First-principles data

[B3LYP] B2 cesium iodide: theoretical min. direct gap = 5.180 eV [lab value: band gap = 6.2 eV]
[PBE] ordered In₀.₅Ga₀.₅P [P3m1]: average volume per atom = 23.6 A^3/atom
[HSE06@PBE] matlockite-type BaFCl [P4/nmm]: theoretical band-gap energy = 6.87 eV
[LDA] Sn₂Zr₂CGe₃ [R3m]: average volume per atom = 23.4 A^3/atom
[rev-vdW-DF2] Co₂PCl [R3m]: unit cell dimension a = 3.422 Å, lattice parameter c = 19.54 Å, ρ_calc = 4.633 g/cm^3, mean nearest-neighbor separation = 2.202 Å, shortest Cl–X distance (X in the first shell) = 2.338 Å, maximum first-shell Cl–neighbour separation r_max = 2.338 Å
[GFN1-xTB (tight binding)] SnC₇ [R3]: average volume per atom = 7.1 A^3/atom
[PBE+D3] CsCl-type cesium auride, uniaxially strained by -2% along [110]: theoretical band-gap energy = 1.06 eV [lab value: unstrained CsAu (CsCl type, Pm-3m): optical gap = 2.6 eV (298 K)]
[MACE-MPA-0 (machine-learned potential)] zinc-blende copper(I) chloride, uniaxially strained by -1% along [001]: min. optical phonon freq. at Γ (imag. as negative) = 142.1 cm-1
[GW (G₀W₀@PBEsol)] ordered Sn₀.₅Si₀.₅O₂ [Cmmm], (001) biaxial strain, ε = +1%: theoretical band-gap energy = 3.98 eV
[rev-vdW-DF2] CdSnO2 [P4mm]: conduction-band effective mass = 0.38 mₑ
[PBE+D3(BJ)] SnZnO₂ [P4mm]: theoretical min. direct gap = 1.026 eV
[PBEsol] pyrargyrite Ag3SbS3 [R3c], -1.6% biaxial strain in the (0001) plane: directionally averaged hole effective mass (harmonic mean) = 0.431 mₑ, E_strain = 0.846 meV/atom, mean in-plane stress σ_∥ (positive = tensile) = -0.400 GPa
[mBJ] sodium carbonate [C2/m], uniaxially strained by +1% along [001]: theoretical min. direct gap = 7.568 eV
[MACE-MPA-0+D3(BJ) (machine-learned potential)] Pb2ZrTiO6 [Pmm2]: average volume per atom = 14.0 A^3/atom
[PBEsol] ordered W₀.₇₅Mo₀.₂₅Se₃ [P4/mmm] (remark: doubtful): electronic density of states near the Fermi level (within about 0.4 eV) = 0.697 states/eV per atom
[r2SCAN] GaAlN2 [P3m1]: formation enthalpy = -1.18 eV atom⁻¹